compound  space group  case  method  remark  result
GeBiTe2Se  C2  +1% biaxial strain in the (001) plane  r2SCAN+D3(BJ)  -  lowest optical phonon at the zone centre (negative if imaginary) 25.56 cm⁻¹
Zr2AuC  No. 166  -  r²SCAN  -  calculated band gap 0.00 eV
SnS2  No. 72  -  PET-OMAD-S+D3(BJ) (machine-learned potential)  -  volume 26.0 Å³/atom
TlHSnF6  No. 1  -  SevenNet-0 (machine-learned potential)  -  bulk modulus 9 GPa
CuAl2AsS2  No. 119  in the CuAl2AsSe2 lattice  HSE06  -  mean distance to the nearest neighbour 2.407 Å; mean distance from the S site to its 4 nearest neighbours 2.416 Å
Cd3Cu  No. 123  -  PET-OMAD-S (machine-learned potential)  -  formation energy 0.02 eV/atom
ScPt2Zn3  No. 191  -  HSE06  -  volume 16.3 Å³/atom
Hf2TiPt9  No. 164  biaxially strained by -1.5% in the (0001) plane  r²SCAN  -  lattice constant a 5.546 Å; lattice constant c 6.963 Å; density 19.35 g/cm³; mean distance to the nearest neighbour 2.763 Å; shortest distance from Hf to its first shell of neighbours 2.773 Å; longest distance from Hf to its first shell of neighbours 2.833 Å
InGa2Al3Sb6  No. 25  -  MS-PBEl  -  mean electron effective mass 0.05 m_e
NiAu2CuSn2  No. 71  +2.25% uniaxial deformation along [001]  vdW-DF2  -  density of states within about 0.2 eV of the Fermi level 0.541 states/eV per atom
MgTiPdIn  No. 99  -  AM05  doubtful  mean Fermi velocity 2.733 10⁵ m/s
Ti2IrNi3  No. 166  -  PBEsol  doubtful  Drude plasma energy (mean over directions) 2.916 eV; Drude plasma energy (in the basal plane) 2.836 eV; Drude plasma energy (along c) 3.071 eV